First-principles data

AcCFN2 (space group P21/m), B_C, 1 in 6; HSEsol; calculated largest Eg near the Fermi energy 3.397 eV; calculated highest occupied to lowest unoccupied eigenvalue gap 1.107 eV; total magnetization of the cell 1 Bohr magnetons; maximum site-projected spin moment 0.408 Bohr magnetons
BaCF (space group C2/m), (010)-oriented surface, 4.3 Å film; PBEsol; valence band maximum below the vacuum level 4.3 eV
Ge4Ni5PdPt (space group P3m1); PBEsol; density of states within about 0.4 eV of the Fermi energy 0.550 states/eV per atom
Al2S3SeTe (space group Cm); r²SCAN+D3(BJ); calculated bandgap energy 1.4 eV
Ca3Hf2N6Ta (space group C2/m); PBEsol; wavenumber of the lowest-lying optical phonon at the Brillouin zone centre (negative if imaginary) 92.90 cm^-1
lead hafnate (PbHfO3) (space group R-3c); MACE-MPA-0 (machine-learned potential); ΔEf -2.7 eV per atom
AmF2O2Rb (space group R-3m), (11-20)-oriented surface, 8.5 Å film; r2SCAN; valence band maximum below the vacuum level 3.9 eV
Mg2ZnHgTe4 (space group Pm); PBEsol (remark: doubtful); static εr 12
FeGeSc (space group P4/nmm), V_Sc^{0}, 24-atom cell; r2SCAN; mean radial shift ⟨Δr⟩ of the defect's first neighbours (negative if inward) -0.027 Å; displacement d_max of the most displaced host atom 0.070 Å
HfNb4N5 (space group I4/m), (100) surface, 10.5 Å film; HISS; calculated bandgap energy 0.0 eV
Cd5S3Se2 (space group Immm); HSE06; calculated smallest valence-to-conduction band gap at the same k-point 0.891 eV
Al2AsGa8PSb8 (space group Cm); PET-OMat-S (machine-learned potential); ΔEf -0.2 eV per atom
rutile titanium dioxide (space group P42/mnm), (001)-oriented surface, 7.4 Å film; r2SCAN; electron affinity χ 4.0 eV; vs measured: TiO2 (rutile, P42/mnm): electron affinity 3.9 eV (approximate)
Al2CaRh2 (space group P4/mbm); PBEsol; elastic constant C33 255.9 GPa; elastic constant C44 43.05 GPa; Poisson's ratio (Voigt–Reuss–Hill average) 0.318; isotropic aggregate VP 5.777 km s⁻¹; shear sound speed (polycrystalline) 2.987 km s⁻¹; elastic Debye temperature θD 395.7 K
Co2IrSc4 (space group R-3m); PET-OMat-S (machine-learned potential) (remark: without LO-TO splitting); highest phonon wavenumber at q = 0 (without LO–TO splitting) 266 cm^-1
Co3Fe2 (space group R-3m), (10-11)-oriented surface, 8.5 Å film; BEEF-vdW (remark: not the ground state); work function Φ 4.7 eV
Ti3CoSi2 (space group Pnnm); SevenNet-l3i5 (machine-learned potential) (remark: without LO-TO splitting); highest phonon wavenumber at q = 0 (without LO–TO splitting) 429 cm^-1
rock-salt ScSe (space group Fm-3m), Cl substituting for Se, 1 in 16; PBEsol; density of states within about 0.4 eV of the Fermi energy 0.631 states/eV per atom
Ge3NiY (space group Cmmm), (100)-oriented surface, 4.0 Å film; PBEsol; surface formation energy 1.3 J/m^2
Cu2Hf2Pd (space group P4/mbm), (101)-oriented surface, 12.3 Å film; vdW-DF3-opt2; density of states within about 0.2 eV of the Fermi energy 0.833 states/eV per atom
Ag2CrF8Ga (space group Cmmm), V_F^{0} (next to 1 Cr), 24-atom cell; r2SCAN (remark: doubtful: a label or description may not fit the structure that was computed); mean radial shift ⟨Δr⟩ of the defect's first neighbours (negative if inward) 0.070 Å
silver gallium selenide (AgGaSe2) (space group P-4m2), Ag_Se^{0}, 32-atom cell; HSE06; calculated largest Eg near the Fermi energy 0.443 eV; calculated highest occupied to lowest unoccupied eigenvalue gap 0.000 eV; vs measured: undoped AgGaSe2 (chalcopyrite, I-42d): band gap 1.83 eV (300 K)
zircon-type yttrium chromate(V), (110)-oriented surface, 5.0 Å film; PBEsol; density of states within about 0.2 eV of the Fermi energy 0.559 states/eV per atom; spin polarisation of the electronic states near the Fermi level 99.97 %; maximum site-projected spin moment 0.886 Bohr magnetons
Ti4FeRu3Al8 (space group P-43m); SCAN (remark: doubtful: it includes the strain energy of another functional's geometry); mixing energy relative to TiRuAl2 and TiFeAl2 in the F-43m structure 0.592 meV atom⁻¹